Simulation summary

Formula  Case  Method  Remark  Result
the reaction Si2H6* → 2 SiH3* on Si-terminated CoSi2(111) precovered with 6.3 CH2CHCH2 per nm²  1.12 nm² cell  RPBE//rev-vdW-DF2  the surface itself rearranges; the layer rearranges into a higher form than its reference, and a lower one may exist; the search may have missed a lower arrangement of the layer; no saddle, and the path may rise further  energy of the proposed path's top above the separately adsorbed products 1.37 eV
Si₃H₈* dissociation to SiH₃SiH₂* and SiH₃* on the Si-terminated NiSi₂(111) surface at a precoverage of 8.7 Cl nm⁻²  1.15 nm² surface supercell  optB88-vdW//rev-vdW-DF2  the same calculation in rev-vdW-DF2 missed its lab check on clean surfaces' barriers; the surface itself rearranges; the layer rearranges into a higher form than its reference, and a lower one may exist; an adsorbed state may be short-lived; no saddle, and the path may rise further  energy of the proposed path's top above the separately adsorbed products 1.33 eV
dissociation of adsorbed Si₂H₆ into adsorbed SiH₃SiH₂ and H on the Cl-covered, Si-terminated TaSi₂(101̄2) surface (9.2 Cl nm⁻²)  1.53 nm² surface supercell  optB88-vdW//rev-vdW-DF2  the same calculation in rev-vdW-DF2 missed its lab check on clean surfaces' barriers; the surface itself rearranges; the layer rearranges into a higher form than its reference, and a lower one may exist; the layer has a lower arrangement that the search missed; counts from the reactant's rearranged layer; the top may be too high, as its layer is in a higher form than the reactant's; may include a further rebuilding of the surface; the layer is metastable; no saddle was found on the path  energy of the proposed path's top above the separately adsorbed products 1.03 eV
conversion of surface-bound SiH₄ to surface-bound SiH₃ and one H adatom on Mo(110) with acac preadsorbed at an areal density of 2.3 nm⁻²  1.75 nm² cell, acac: acetylacetonate  r2SCAN+rVV10//rev-vdW-DF2  the same calculation in rev-vdW-DF2 missed its lab check on clean surfaces' barriers; the layer has a lower arrangement that the search missed; no saddle, as the path falls straight to the products  energy of the proposed path's top above the separately adsorbed products 0.53 eV; energy of the proposed path's top relative to the gas-phase reactant -2.58 eV